| formula | symmetry | functional | G-modulus [GPa] | Young's modulus of elasticity [GPa] |
|---|---|---|---|---|
| BaCu₉Ge₄ | I4/mcm, No. 140 | GGA-PBEsol | 60 | 153 |